Simulation summary

We ran r2SCAN+rVV10 on H2 adsorbed on a-Al2O3 (7.2 OH/nm²) after the reaction O-H* + Ru(EtCp)2 → O-Ru(EtCp)* + EtCpH (simulation cell cross-section 1.11 nm²) (remark: one patch of a glass that a learned potential made; the adsorbed molecule has a nearly broken bond; the slab has a lower form) and found that its shift in the slab cell's dipole moment caused by adsorption (positive end towards vacuum counted as positive) is 0.21 e Å, its zero-point vibrational energy correction to E_ads is 0.17 eV and its molar entropy of adsorption (harmonic) at 250 °C and 1 bar is -128 J/(mol K).
When the dissociative attachment process e + NiHF → F + NiH⁻ in the gas phase is calculated with r2SCAN-D4//ωB97X-D3(BJ) (remark: not checked against measurements; a ground state's spin is unsure), the thermochemical onset at 0 K is 3.94 eV.
We ran optB88-vdW//rev-vdW-DF2 on the surface reaction BNB_ads → BN_ads + B_ads on single-crystal Ru(0001) (remark: the same calculation in rev-vdW-DF2 missed its lab check) and found that its forward barrier Ea,fwd, referenced to the adsorbed reactant is 1.61 eV.
When Zn on Ga's site in InGaZnO4 (space group P2/m) (Ga and Zn ordered in rows, charge 0, spin 1/2, about Cs symmetry, nucleus: In with 6 O at 2.15 to 2.25 Å, 3.15 Å from the atom with the most spin) is calculated with r2SCAN on HSE06 geometries (remark: the isotropic part lacks core polarization), the ¹¹⁵In isotropic hyperfine constant is -18.7 MHz and the axial hyperfine parameter b for indium-115 (with A∥ = a + 2b) is -0.34 MHz.
We ran DD-r2SCAN on vanadium at an interstitial site in diamond-cubic Ge (space group Fd-3m) (spin-polarized, total moment 3 μB at charge state +2 and 4 μB at charge state +1) and found that its E(2+/+) - E_VBM is 0.29 eV and its E_CBM - E(2+/+) is 0.41 eV.
We ran DFT (r2SCAN) on an In atom (bonded to 5 O; 3.14 Å from the defect) at interstitial H (charge -1; as a hydroxyl; nearest metals Zn at 2.6 Å, In at 2.8 Å, In at 2.9 Å, In at 3.1 Å and In at 3.1 Å) in amorphous mixed oxide of indium, gallium and zinc in the atomic proportions 5:1:3 (remark: not checked against measurements; a learned potential made the glass; metals trap two of the electrons, and in HSE06 such forms are almost never as stable as charge +1; includes a lasting rearrangement of the glass; without the cell's charged background, about 0.2 eV higher per unit of positive charge; with the core hole its sign may differ) and found that its initial-state contribution to the In 1s binding energy shift from the average over In atoms in the defect-free film is -0.21 eV and its initial-state contribution to the In 1s binding energy shift, referenced to the same atom with no defect present is -0.09 eV.
When the band of the Si-Si stretch of SiH2 bonded to two Si (mixed with the motion of the slab's own bonds; Si-Si stretch of SiH2 bonded to Si; one mode per cell) at the reacting site after the step Si2H6(g) → Si2H5* + H* (at the two atoms of one dimer (bare Si and bare Si)) on clean (2 × 1) Si(001) surface (supercell cross-section 2.4 nm²) is calculated with rev-vdW-DF2 (remark: the product may have lower forms), the harmonic vibrational wavenumber ν̃ is 445 1/cm.
When the gas-phase dissociation Ir(MeCp) → Ir + MeCp is calculated with B2GP-PLYP-D3(BJ)//ωB97X-D3(BJ) (remark: not checked against measurements; includes a large, rough spin-orbit shift), the bond strength (BDE, 0 K) is 3.05 eV.